Simulation summary

We ran DFT-HSE06 on Li4Ge2S3O3 (P1, no. 1) and found that its enthalpy of formation is -1.34 eV per atom.
We ran r2SCAN+SOC on Mo substituting for Ti (site 1 of 2) in Ti3C2O (C2/m) (1 in 18) and found that its density of states within about 0.4 eV of the Fermi energy is 0.322 states/eV per atom.
When BiSbTe3 (Pmn21) is calculated with r2SCAN+D3(BJ), the average volume per atom is 34.3 Å³ per atom.
When Al3PAsSb (C222, no. 21) is calculated with DFT-r2SCAN, the length of lattice vector a is 5.775 Å, the unit cell dimension b is 17.32 Å and the unit-cell parameter c is 5.776 Å.
When thallium replacing cadmium (Tl(Cd)) (site 3 of 4) in MgCd4ZnTe6 (P3m1, no. 156) (sublattice concentration 1/12) is calculated with DFT-HSE06, the computed gap between the highest occupied and lowest unoccupied levels is 0.202 eV and the largest on-site spin moment is 0.182 μ_B.
When ZrTi4 (I4/m) is calculated with DFT-r2SCAN, the average volume per atom is 18.5 Å³ per atom.
We ran PET-OMat-S (machine-learned potential) on Pt8PdAl2 (C2/m, no. 12) and found that its lowest q = 0 optical phonon frequency ν_opt (minus sign if imaginary) is 62.88 1/cm.
When BaZn2Sb2 (P4/nmm, no. 129) is calculated with DFT-r2SCAN, the average volume per atom is 26.6 Å³ per atom.
When Sr substituting for La in La2PdO2 (I4/mmm) (1 in 10) is calculated with DFT-r2SCAN (remark: doubtful: it includes the strain energy of another functional's geometry), the ΔE_sub is 1.50 eV.
We ran BEEF-vdW on the (110) surface of LaY5Al4 (P4/mmm) (10.0 Å film) (remark: doubtful) and found that its density of states within about 0.2 eV of the Fermi energy is 0.867 states/eV per atom.
When InGa4ScN6 (Pmm2, no. 25) is calculated with MACE-MPA-0 (machine-learned potential), the enthalpy of formation is -0.57 eV per atom.
We ran DFT-r2SCAN on the (110) face of V8Au (I4/mmm, no. 139) (18.8 Å thick film) and found that its WF is 4.66 eV.
When GeSi4C2 (Cm) is calculated with DFT-PBEsol, the density of states within about 0.4 eV of the Fermi energy is 0.202 states/eV per atom.
We ran r2SCAN+D3(BJ) on a neutral cesium vacancy (V(Cs)) in CsNa2As (Pmmn, no. 59) (32-atom host supercell, chemical potentials taken from the elemental phases) and found that its formation energy E_f is 1.91 eV.
We ran DFT-HSE06 on the (100) face of In2AlPSb2 (I-4m2, no. 119) (4.4 Å thick film) and found that its surface energy γ is 0.44 J m-2.
We ran DFT-r2SCAN on the (11-20) face of ordered ZrZnGa0.5Al0.5 (P-6m2, no. 187) (4.3 Å thick film) and found that its surface energy γ is 1.64 J m-2.
We ran DFT-PBEsol on zinc replacing indium (Zn(In)) in D019 Ti3In (sublattice concentration 1/6) and found that its density of states within about 0.4 eV of the Fermi energy is 1.268 states/eV per atom.
When a neutral copper vacancy (V(Cu)) (12-fold site) in ZrCu5 (P6/mmm, no. 191) (supercell size: 36 atoms, chemical potential limit: Cu-rich) is calculated with DFT-r2SCAN, the formation energy E_f is 1.12 eV.
When zirconium replacing titanium (Zr(Ti)) in Ba3ScTi2O9 (P-3m1, no. 164) (sublattice concentration 1/4) is calculated with PET-OMat-S (machine-learned potential), the ΔE_sub is -0.92 eV.
When neutral hydrogen at an interstitial site (H(i)) in BaRh2B2 (I4/mmm, no. 139) (supercell size: 25 atoms) is calculated with DFT-r2SCAN, the density of states within about 0.4 eV of the Fermi energy is 0.282 states/eV per atom.
When neutral copper at an interstitial site (Cu(i)) in HgBr2 (mercury dibromide) (P-3m1, no. 164) (supercell size: 27 atoms, chemical potential limit: Br-rich) is calculated with vdW-DF (remark: doubtful: it includes the strain energy of another functional's geometry), the formation energy E_f is 1.46 eV.
We ran DFT-r2SCAN on the (100) face of K2CdGeO4 (I-4, no. 82) (11.8 Å thick film) and found that its surface energy γ is 0.53 J m-2.
When ordered In0.5GaAl0.5O3 (R-3, no. 148) is calculated with DFT-PBEsol, the computed largest E_g near the Fermi energy is 2.590 eV and the computed gap between the highest occupied and lowest unoccupied levels is 2.590 eV.
When zirconium replacing tantalum (Zr(Ta)) in Ta2MoMn (P4/mmm, no. 123) (sublattice concentration 1/16) is calculated with DFT-HSE06, the density of states within about 0.4 eV of the Fermi energy is 0.565 states/eV per atom.